Computed values

* CrB-type BaPb: LDA bulk modulus 31 GPa
* orthorhombic CoRuO4 in No. 65: r2SCAN bulk modulus 273 GPa